Calculated properties

compound, space group, theory, remark, result
Zr₄Fe₂Pd₂Bi₃Sb, "C2, monoclinic", DFT (r2SCAN), -, volume 20.9 Å³/atom
YInSe2, R3m, DFT-PBEsol, doubtful: the gap is so narrow that the bands may be inverted, mean electron mass 0.36 m_e
PbZn₃S₂Se₂, "Pm, monoclinic", PET-MAD-S 1.6 (machine-learned potential), -, volume 24.1 Å³/atom
SrPdIrGe₂, "I4̄m2, tetragonal", r2SCAN-L, -, theoretical band gap 0.00 eV